At the the RPA on formation and cohesion (on PBEsol's orbitals) level, LaIr2 [Fd-3m] shows a formation energy from exact exchange plus RPA correlation (EXX+RPA) of -0.66 eV/atom.